First-principles data

With SevenNet-l3i5+D3(BJ) (machine-learned potential), we obtain for LuYSc₂O₆ (space group R32, no. 155) a heat of formation of -3.5 eV atom⁻¹.
Calculations on Bi₃SbTe₆ (space group C2/m, no. 12) with PBE+D3(BJ) yield a heat of formation of -0.2 eV atom⁻¹.
Calculations on an isolated sheet of HfZrS₄ with revPBE (remark: doubtful: it includes the strain energy of another functional's geometry) yield a heat of formation of -1.5 eV atom⁻¹.
Calculations on NaBaNbBiO₆ (space group F4̄3m, no. 216) with revPBE (remark: doubtful: it includes the strain energy of another functional's geometry) yield a heat of formation of -2.0 eV atom⁻¹.
With PBE, we obtain for Ca₄Mn₅P₅ (space group Amm2, no. 38) a heat of formation of -0.6 eV atom⁻¹.
With SevenNet-l3i5+D3(BJ) (machine-learned potential), we obtain for Zr₂HfO₆ (space group P3̄m1, no. 164) a heat of formation of -3.4 eV atom⁻¹.
With revPBE, we obtain for LuNbO₄ (space group P2₁, no. 4) (remark: doubtful: it includes the strain energy of another functional's geometry) a heat of formation of -2.9 eV atom⁻¹.
With PET-OMAD-S (machine-learned potential), we obtain for Pt₃Zn₃Ge₂ (space group R3m, no. 160) a heat of formation of -0.2 eV atom⁻¹.